indium gallium zinc oxide (P2/m, monoclinic), Zn-on-Ga antisite neighboring a Zn-on-Ga antisite, Ga and Zn ordered in rows, charge +1, spin 3/2, about Cs symmetry, nucleus: O with 3 Zn at 2.00 to 2.01 Å, with the most spin
functional: r2SCAN on HSE06 geometries
remark: in a test radical the isotropic part was over 25% off the all-electron value
isotropic hyperfine interaction with the oxygen-17 nucleus: -30.2 MHz
anisotropic ¹⁷O hyperfine coupling constant b (A∥ = a + 2b): -32.6 MHz